DFT results

1. Pt5In(010) surface (Cmmm), film thickness 11.9 Å: r2SCAN near-Fermi-level density of states (DOS, window half-width ≈ 0.2 eV) 0.898 states/eV per atom
2. SbSI (C2/m), Se substituting for I, 1 in 12: LDA (remark: doubtful: it includes the strain energy of another functional's geometry) substitution energy E_sub 1.88 eV
3. La6Sb2AsTe3 (P-1): PBEsol near-Fermi-level density of states (DOS, window half-width ≈ 0.4 eV) 0.447 states/eV per atom
4. Ag2AuSn (Cmcm): r2SCAN (remark: doubtful: the cell and its end members may not have kept one structure) energy of mixing ΔE_mix (reference states: Au3Sn and Ag3Sn, both in space group Cmcm) -18.49 meV atom⁻¹
5. BeSnSb2 (I-42d), (110) surface, 14.9 Å film: r2SCAN surface energy σ 0.70 J/m²
6. ordered Sr0.5Ca0.5ZnSi(11-20) surface (P-3m1), film thickness 4.2 Å: PBEsol IP 2.48 eV
7. Sc4FeCo3, (100)-oriented slab, thickness ≈ 9 Å, indexed as {110} in the underlying cubic cell, Ir substituted for the outermost Co: HSE06 (remark: doubtful) work function φ 4.21 eV
8. K3PdH5 (P4/mbm): r2SCAN0 theoretical largest E_g near the Fermi energy 5.088 eV, theoretical gap between the highest occupied and lowest unoccupied levels 5.088 eV